Simulation summary

When substitutional F on the O site adjacent to interstitial F in GaInO4Zn [P2/m, monoclinic] (cations ordered, energetically most favourable configuration at each charge) is calculated with HSE06 hybrid DFT (remark: the supercell may bias an open shell's anisotropy; not checked against measurements), the dE_f/dε_∥ ((001) biaxial strain, tension positive, charge state +2, EF = E_VBM) is -102 meV/% and the strain derivative of the defect formation energy under uniaxial tension along [100], charge state +2, Fermi level at the VBM is -46 meV/%.